Calculated properties

| Crystal | Symmetry | Case | Theory | Remark | Result | measured |
|---|---|---|---|---|---|---|
| MgIn4SnS8 | R3m | - | r2SCAN meta-GGA | - | mean on-site force constant Φii of Mg 84 N/m; mean on-site force constant Φii of In 110 N/m; mean on-site force constant Φii of Sn 97 N/m; mean on-site force constant Φii of S 100 N/m | - |
| BaSrMgWO6 | F-43m | - | r2SCAN meta-GGA | without LO-TO splitting | highest optical phonon frequency at Γ 839 1/cm | - |
| ordered La2AsSe0.75S0.25 | R-3m | - | r2SCAN meta-GGA | - | electron-phonon resistivity at 300 K 21.0 μΩ cm | - |
| Mg6SeS5 | C2/m | at 600 K | r2SCAN meta-GGA | - | lattice thermal conductivity κL in the a direction 3.3 W/(m K); κL,b 3.2 W/(m K); c-axis lattice thermal conductivity 3.3 W/(m K) | - |
| Ba2YFe3O8 | P4/mmm | - | HSE06 hybrid DFT | - | ion-clamped dielectric constant 4.88; real part of the refractive index 2.21; optical birefringence 0.050; sub-gap reflectivity R 0.142; electronic polarizability 24.5 Å³ per formula unit | - |
| AgMg2GaSe4 | I-42m | - | HSE06 hybrid DFT | - | ion-clamped dielectric constant 5.32; real part of the refractive index 2.31; optical birefringence 0.049; sub-gap reflectivity R 0.156; electronic polarizability 28.5 Å³ per formula unit | - |
| MnGeTeO6 | P312 | - | r²SCAN+U and HSE06 | - | ion-clamped dielectric constant 3.63; ionic permittivity 7.15; real part of the refractive index 1.91; optical birefringence 0.149; sub-gap reflectivity R 0.097; electronic polarizability 11.4 Å³ per formula unit | - |
| Mo2C | Pbcn | - | r2SCAN meta-GGA | - | average linear coefficient of thermal expansion (CTE) at 100 K 2.6 ×10⁻⁶ K⁻¹; average linear coefficient of thermal expansion (CTE) at 200 K 4.3 ×10⁻⁶ K⁻¹; average linear coefficient of thermal expansion (CTE) at room temperature 5.2 ×10⁻⁶ K⁻¹; average linear coefficient of thermal expansion (CTE) at 400 K 5.7 ×10⁻⁶ K⁻¹; average linear coefficient of thermal expansion (CTE) at 500 K 6.0 ×10⁻⁶ K⁻¹; average linear coefficient of thermal expansion (CTE) at 700 K 6.3 ×10⁻⁶ K⁻¹ | linear thermal expansion coefficient 7.8 10⁻⁶/K (β, orthorhombic) |